Computed values

| crystal | symmetry | system | expt. | functional | result |
|---|---|---|---|---|---|
| Zn2SSe | No. 156 | - | - | GGA-PBEsol | compression modulus 72 GPa |
| GeSiC2 | P-4m2 | - | - | GGA-PBEsol | lattice parameter along the a axis 3.165 Å; unit-cell parameter c 4.466 Å; density ρ 4.629 g/cm³; mean nearest-neighbour distance 1.919 Å |
| MoTiC2 | No. 164 | - | - | LDA | volume 10 Å3/atom |
| ZnO | F-43m | +2.4% biaxial strain in the (001) plane, other dimensions held | - | Tersoff (force field) | E_strained − E_unstrained 12.56 meV/atom; average in-plane stress (tensile positive) 6.725 GPa |
| RuPtAgTa | No. 216 | - | - | r²SCAN | intraband plasma frequency ωp (isotropic average) 2.863 eV; ⟨ρλ⟩ (orientational average) 36.50 10⁻¹⁶ Ω m²; VRH Poisson's ratio 0.407 |
| SrPd2P2 | Fmmm | - | - | LAK | DOS near EF (about ±0.4 eV) 0.366 states/eV per atom |
| B1 lithium fluoride | - | (111)-plane biaxial strain: +1% | unstrained LiF (Fm-3m): a = 4.03 Å (298 K, x-ray diffraction), density = 2650 kg/m³ (298 K) | GGA-PBEsol | lattice parameter along the a axis 4.024 Å; density ρ 2.644 g/cm³; mean nearest-neighbour distance 2.012 Å; smallest first-neighbour distance of fluorine 2.012 Å; distance from F to its farthest first-shell neighbor 2.012 Å; strain along the (111) plane normal -0.426 % |
| Ti2HfCN2 | No. 139 | - | - | GGA-PBEsol | compression modulus 273 GPa |